Calculated properties

| Formula | Space group | System | Theory | Remark | Result |
|---|---|---|---|---|---|
| baddeleyite-type HfO₂ | - | silver replacing hafnium, charge 0, spin 1/2, about C1 symmetry, nucleus: Hf with 7 O at 2.04 to 2.26 Å, 2.1 Å from the atom with the most spin | DD-PBE0 on HSE06 geometries | the isotropic part lacks core polarization | isotropic hyperfine coupling constant of ¹⁷⁷Hf -19.0 MHz; dipolar ¹⁷⁷Hf hyperfine coupling constant T (A∥ = a_iso + 2T) -0.80 MHz |
| α-quartz SiO2(10-10) with 7.6 vicinal silanols per nm² | - | etch step (*O)3Si(OH) + H2O(g) → (*O)2Si(OH)2 + *OH (H2O breaking the Si-O back bond), 1.31 nm² cell | r2SCAN+rVV10 | charges from the smooth valence density | sum of the Bader charges of the atoms from the gas phase at the TS -0.07 e; net Bader charge on the atoms originating from the gas, with the products adsorbed -0.11 e |
| wurtzite AlN | P63mc | Hf on Al's site next to Zr on Al's site, charge 0, spin 1, about Cs symmetry, nucleus: Al with 4 N at 1.86 to 1.90 Å, 3.2 Å from the atom with the most spin, mean of 2 alike | r2SCAN on HSE06 geometries | the ground state is unsure | net spin within the atom's Voronoi cell 0.005 electrons |
| gas-phase abstraction Rh(acac)(cod) + CH3 → Rh(CH3C(O)CHC(CH2)O)(cod) + CH4 | - | acac: acetylacetonate, cod: 1,5-cyclooctadiene | ωB97X-D3(BJ) | - | entropy of the doublet transition state relative to the separated reactants at 298 K and 1 bar -132.0 J/(mol K); change in zero-point energy on going from the free reactants to the doublet transition state -2.6 kJ mol⁻¹ |
| a-InZnO (In:Zn = 1:2) | - | In atom (bonded to 4 O; to 5 O without the defect; 2.44 Å from the defect) at an O vacancy (charge +2; the missing O was bonded to 1 In and 3 Zn; nearest metals Zn at 2.3 Å, In at 2.4 Å, Zn at 2.8 Å, Zn at 2.9 Å and Zn at 3.0 Å) | LAK on r2SCAN geometries | such values missed their lab check, which had only other elements; a learned potential made the glass | ¹¹⁵In nuclear quadrupole coupling constant (C_Q) 172 MHz |
| bare 4H-SiC(11-20) | - | recoil ejection of C from the surface, single recoil event of 17.77 eV, C knocked outward at 0° to the surface normal, starting 1.56 Å below the highest atom, 4 C-Si bonds to the substrate, 1.07 nm² supercell at 0 K | r2SCAN molecular dynamics | - | F_restoring on C at t = 37.7 fs 2.12 eV/Å; F_restoring on C at t = 45.92 fs 1.81 eV/Å; F_restoring on C at t = 58.26 fs 0.81 eV/Å; F_restoring on C at t = 72.76 fs 0.25 eV/Å |
| interfacial Ni at coincident Rh(111)/Ti(0001) | - | 1.00 nm² of interface per solute atom, supercell with 16:13 surface cells, rotation angle 13.9°, in-plane strains in Ti of 1.6% and 1.6% | RPBE | the same calculation in r2SCAN missed its lab check; an idealized interface, with no sites tried inside the Ti; a lower structure may exist; the conductor would break within itself first | Rice-Wang change in work of separation per solute atom, solute on the Rh fracture surface (negative if embrittling) 0.06 eV |
| an O vacancy near the interface of HfO2/SiO2 on Si(001) (model 2) | - | 2.0 Å into the amorphous HfO2 from interface 3, the second interface of SiO2 with HfO2, at a site bonded to 3 Hf, Fermi level at the VBM of Si, against O2 molecules | hybrid DFT (HSE06) | one site in one model; not checked against measurements | formation energy, charge state 0 6.51 eV |
| a-GaZnO (Ga:Zn = 1:1) | - | O atom (bonded to 2 Ga and 1 Zn at 1.82 to 1.94 Å) (the lower in coupling of 2 such), pristine structure from quench run 7 | HSE06 on r2SCAN geometries | such values missed their lab check; a learned potential made the glass | NQCC C_Q for ¹⁷O 4.24 MHz |
| the reaction Ru(CO)4* → Ru(CO)3* + CO* on Ru(0001) | - | - | RPBE//rev-vdW-DF2 | a ligand is bound by another atom than usual; it probably has a faster way to split; an earlier saddle may be higher; the top lies below the separated reactants or products | E_a from the adsorbed reactant -0.13 eV |
| Mg₃CdTe₄ | P4̄3m | boron interstitial defect, ordered alloy | hybrid DFT (HSE06) | - | r_min(B–Te), charge state q = +3 2.32 Å; r_min(B–Cd), charge state q = +1 2.17 Å; r_min(B–Te), charge state q = 0 2.12 Å; r_min(B–Cd), charge state q = -1 2.22 Å |
| Si(111), with one F on each top Si atom | - | etch step (*Si)SiF3 + Br(g) → *Si• + SiBrF3(g) (Br• breaking the last Si-Si back bond; once the site has reacted with 2 F2), 1.15 nm² cell | transition-state theory on HSE06-D3(BJ)//r2SCAN+rVV10 with a CCSD(T) cluster correction | this method missed its lab check on barriers; an adsorbed atom starts beneath the surface; its electronic state is in doubt; semilocal DFT tends to lower or remove radicals' barriers; without the halogen atom's spin-orbit coupling | log10(rate/s⁻¹) per free site, from the gas at 1 Torr and 25 °C -4.3; log10(rate/s⁻¹) per free site, from the gas at 1 Torr and 250 °C -0.7; log10(rate/s⁻¹) per free site, from the gas at 1 Torr and 600 °C 1.2 |